LiNbO3-type MnSnO3
functional: r²SCAN
maximum altermagnetic splitting ΔE_max: 0.11 eV
mean altermagnetic band splitting: 0.028 eV
energy by which the lowest altermagnetic ordering is favored over its best non-AM competitor: 8.1 meV per magnetic atom

SrV2O5 [Pmmn, orthorhombic]
functional: r2SCAN+U
maximum altermagnetic splitting ΔE_max: 0.03 eV
mean altermagnetic band splitting: 0.003 eV
energy by which the lowest altermagnetic ordering is favored over its best non-AM competitor: 0.1 meV per magnetic atom

Co2(PO4)(OH) [Pnnm]
functional: r2SCAN+U+rVV10
maximum altermagnetic splitting ΔE_max: 0.13 eV
mean altermagnetic band splitting: 0.008 eV
energy by which the lowest altermagnetic ordering is favored over its best non-AM competitor: 3.7 meV per magnetic atom

TbCrO3 [Pnma]
functional: r²SCAN
maximum altermagnetic splitting ΔE_max: 0.10 eV
mean altermagnetic band splitting: 0.017 eV
energy by which the lowest altermagnetic ordering is favored over its best non-AM competitor: 5.2 meV per magnetic atom

Gd2Zr2O7 [Fd-3m]
functional: r²SCAN
maximum altermagnetic splitting ΔE_max: 0.16 eV
mean altermagnetic band splitting: 0.024 eV
energy by which the lowest altermagnetic ordering is favored over its best non-AM competitor: -0.1 meV per magnetic atom

NiTiTeO6 [P-31c, trigonal]
functional: r2SCAN+U
maximum altermagnetic splitting ΔE_max: 0.11 eV
energy by which the lowest altermagnetic ordering is favored over its best non-AM competitor: 0.9 meV per magnetic atom

Ba2CeMnO5 [P21/c]
functional: r2SCAN+U
maximum altermagnetic splitting ΔE_max: 0.02 eV
mean altermagnetic band splitting: 0.004 eV
energy by which the lowest altermagnetic ordering is favored over its best non-AM competitor: 1.2 meV per magnetic atom

NiTeO3 [Pnma, orthorhombic]
functional: r2SCAN+U
maximum altermagnetic splitting ΔE_max: 0.11 eV
mean altermagnetic band splitting: 0.029 eV
energy by which the lowest altermagnetic ordering is favored over its best non-AM competitor: 3.0 meV per magnetic atom

ordered Ba0.5Sr1.5YOsO6 [Pn-3, cubic]
functional: r²SCAN
maximum altermagnetic splitting ΔE_max: 0.04 eV
mean altermagnetic band splitting: 0.007 eV
energy by which the lowest altermagnetic ordering is favored over its best non-AM competitor: 11.2 meV per magnetic atom

double perovskite Sr2YOsO6
functional: r²SCAN
maximum altermagnetic splitting ΔE_max: 0.05 eV
mean altermagnetic band splitting: 0.010 eV
energy by which the lowest altermagnetic ordering is favored over its best non-AM competitor: 0.7 meV per magnetic atom

LiNbO3-type FeGaO3 [R3c]
functional: r²SCAN
maximum altermagnetic splitting ΔE_max: 0.25 eV
mean altermagnetic band splitting: 0.030 eV
energy by which the lowest altermagnetic ordering is favored over its best non-AM competitor: 68.8 meV per magnetic atom